Simulation summary

B adsorbed on W(110) (boron coverage of 1.8 nm⁻², most stable position) was studied in rev-vdW-DF2, where its frequency ν of the softest of the three localized B modes with the host held fixed equals 247 cm-1, its B local vibrational mode (LVM) frequency, middle of three, host frozen equals 563 cm-1 and its B local vibrational mode (LVM) frequency, highest of three, host frozen equals 612 cm-1.
subsurface interstitial B under the Si/Ti-terminated TiSi(210) surface (axes b < c < a, 1.0 B atoms/nm², most stable site 2.15 to 4.3 Å deep) was studied in rev-vdW-DF2, where its frequency ν of the softest of the three localized B modes with the host held fixed equals 409 cm-1, its B local vibrational mode (LVM) frequency, middle of three, host frozen equals 638 cm-1 and its B local vibrational mode (LVM) frequency, highest of three, host frozen equals 696 cm-1.
subsurface interstitial B under the stepped Ru(10-15) surface (1.0 B atoms/nm², most stable site up to 2.15 Å deep) was studied in rev-vdW-DF2, where its frequency ν of the softest of the three localized B modes with the host held fixed equals 363 cm-1, its B local vibrational mode (LVM) frequency, middle of three, host frozen equals 430 cm-1 and its B local vibrational mode (LVM) frequency, highest of three, host frozen equals 681 cm-1.
B occupying interstitial sites beneath the TiN(100) surface (energetically most favourable site 2.15–4.3 Å into the slab, at 1.4 B atoms per square nanometre) was studied in rev-vdW-DF2, where its frequency ν of the softest of the three localized B modes with the host held fixed equals 763 cm-1, its B local vibrational mode (LVM) frequency, middle of three, host frozen equals 787 cm-1 and its B local vibrational mode (LVM) frequency, highest of three, host frozen equals 810 cm-1.